formula & symmetry & theory & remark & ratio of bulk modulus to shear modulus & v_l [km/s] & S-wave velocity V_S [km/s] & average speed of sound [km/s] & Debye temperature [K] & minimum lattice thermal conductivity κ_min [W/(m·K)] \\
\hline
BaRhIrSn2 & P4/nmm & r²SCAN & metallic, and in good metals electrons carry most of the heat & 3.94 & 3.73 & 1.62 & 1.83 & 191 & 0.48 \\
C5H6O4S3 & #15 & r²SCAN+rVV10 & - & 1.99 & 3.97 & 2.18 & 2.43 & 323 & 0.92 \\
Sc4Ti3O12 & #1 & r²SCAN & - & 2.14 & 8.35 & 4.48 & 5.00 & 676 & 2.0 \\
Sc2RhAl & #123 & r²SCAN & metallic, and in good metals electrons carry most of the heat & 2.64 & 5.57 & 2.79 & 3.13 & 356 & 0.90 \\
Ba6Pt2Au & #162 & r²SCAN+rVV10 & metallic, and in good metals electrons carry most of the heat & 2.43 & 2.05 & 1.05 & 1.18 & 98 & 0.18 \\
HfNbNiSi2 & #12 & r²SCAN & metallic, and in good metals electrons carry most of the heat & 1.78 & 6.23 & 3.53 & 3.93 & 476 & 1.2 \\
Zr2Pd2GaBi & #122 & r²SCAN & - & 2.29 & 4.67 & 2.45 & 2.74 & 296 & 0.70 \\
TiTaSe4 & #10 & r²SCAN+rVV10 & metallic, and in good metals electrons carry most of the heat & 1.41 & 3.42 & 2.07 & 2.28 & 242 & 0.53 \\
MoPt12Al3 & #123 & r²SCAN & metallic, and in good metals electrons carry most of the heat & 2.60 & 4.65 & 2.35 & 2.63 & 318 & 0.86 \\
YFeC2 & Cc & r²SCAN & metallic, and in good metals electrons carry most of the heat & 1.66 & 7.17 & 4.14 & 4.60 & 593 & 1.6 \\
LaMgAg2 & #194 & r²SCAN & metallic, and in good metals electrons carry most of the heat & 2.67 & 3.72 & 1.86 & 2.08 & 215 & 0.50 \\
Zr4Au2In5 & #10 & r²SCAN & metallic, and in good metals electrons carry most of the heat & 1.95 & 4.30 & 2.37 & 2.65 & 284 & 0.65 \\
Ba2MnZrSe5 & Cmc21 & r²SCAN+rVV10 & - & 1.91 & 3.68 & 2.04 & 2.28 & 223 & 0.47 \\
Ga4Se3S & #186 & r²SCAN+rVV10 & - & 1.63 & 3.55 & 2.06 & 2.29 & 237 & 0.52 \\
Y2Pt3Al9 & #15 & r²SCAN & metallic, and in good metals electrons carry most of the heat & 1.53 & 5.80 & 3.43 & 3.80 & 442 & 1.1 \\
Y2Cu6Ga & #164 & r²SCAN & metallic, and in good metals electrons carry most of the heat & 3.62 & 4.44 & 1.99 & 2.25 & 267 & 0.74 \\